Computed values

ωB97M-V//ωB97X-D3(BJ) predicts that the dissociative attachment of a free electron to NiCl(NH2) (gas phase, products Ni(NH2)⁻ and Cl) (remark: not checked against measurements; a ground state's spin is unsure) has a thermochemical onset at 0 K of 3.51 eV.

one-shot HSE06 on r²SCAN+rVV10 orbitals and geometries predicts that a (10-10) slab in vacuum with 6 cation layers cleaved from bulk wurtzite GaN (space group P6_3mc) (2×1 cell, with 3 HF taken up on each face per 33 Å² cell) (remark: not checked against measurements) has a surface energy (mean of both faces, relative to the crystal and free HF at 0 K) of -0.9 J/m^2, a 0 K formation energy E_form relative to wurtzite bulk (P63mc) and HF(g) of -161.4 meV per cation and an average adsorption energy E_ads per HF molecule, referenced to the clean slab (negative if favourable) of -1.877 eV.

rev-vdW-DF2 predicts that the surface reaction SiH2F_ads → SiHF_ads + H_ads on single-crystal Mo(111) (remark: this method missed its lab check) has a reaction barrier measured from the adsorbed reactant of 0.29 eV.

r²SCAN on HSE06 geometries predicts that Sc at the Si position in α-quartz silicon dioxide (charge +1, spin 1, about C1 symmetry, nucleus: O with 1 Si at 1.60 Å and 1 Sc at 1.90 Å, 2.75 Å from the atom with the most spin) (remark: a lower, rearranged state exists) has a quadrupolar coupling constant χ of oxygen-17 of -2.15 MHz and a Voronoi spin population of the atom of 0.053 electrons.

DFT (r2SCAN) predicts that a Zn atom (bonded to 4 O; 3.83 Å from the defect) (the higher in coupling of 2 such) at an O vacancy holding two H (charge +2; as one H on metal and a hydroxyl; the missing O was bonded to 3 In and 1 Ga; nearest metals In at 2.1 Å, In at 2.2 Å, Ga at 2.3 Å, In at 2.4 Å and Ga at 3.4 Å) in non-crystalline InGaZnO4 (remark: such values missed their lab check; a learned potential made the glass) has a C_Q (e²qQ/h) of ⁶⁷Zn of 43.2 MHz and an asymmetry parameter η of the electric field gradient tensor of 0.21.

PBE0-D4//rev-vdW-DF2 gives solid Ni(C14H23)2 (C14H23 has SMILES CC(C)c1cc(C(C)C)c(C(C)C)[cH-]1) (molecular crystal, space group P-1, 1 formula unit per primitive cell) (remark: the same calculation in rev-vdW-DF2 missed its lab check on differences between like compounds; melting and decomposition are ignored; this method overstates metal-organics' vapor pressures, on average over tenfold) a log₁₀(P_sat/Pa) at 25 °C of -2.1, a log₁₀(P_sat/Pa) at 175 °C of 4.5, a log₁₀(P_sat/Pa) at 225 °C of 5.8, a log₁₀(P_sat/Pa) at 275 °C of 6.9 and a T_sub(P_vap = 1 Torr) of 378 K.

transition-state theory on r²SCAN+rVV10 gives the reaction Ru(EtCp)(NC4H4) → Ru(NC4H4)* + EtCp* (Ru(EtCp)(NC4H4) = (ethylcyclopentadienyl)(pyrrolyl)ruthenium) on bare (111) face of copper (0.88 nm² cell, gas at 10 Pa) (remark: this method missed its lab check on sticking probabilities; a lower, reacted state exists; crowded by its periodic images; the saddle may be that of another motion; with estimated vibrations) a log10 A (s⁻¹), reaction from the adsorbed state, 250 °C of 13.5 and a decadic logarithm of the rate coefficient in s⁻¹ for reaction out of the adsorbed state at 250 °C of -9.6.

r²SCAN+rVV10 predicts that the etch step (*N)3Si(NH2) + HF(g) → (*N)3SiF + NH3(g) (HF replacing NH2) on amorphous Si3N4 functionalized with NH2 (4.3/nm²) and NH (4.3/nm²) (at the Si that starts bonded to N at 1.73, N at 1.73, N at 1.79 and N at 1.79 Å, whose 1.73 Å bond breaks, 1.16 nm² cell) (remark: its edge-sharing tetrahedra may be unusually reactive; one patch of a glass that a learned potential made; one site of one small amorphous model; the surface is metastable, as it has a lower form) has a product Si-F bond length (new bond) of 1.60 angstrom.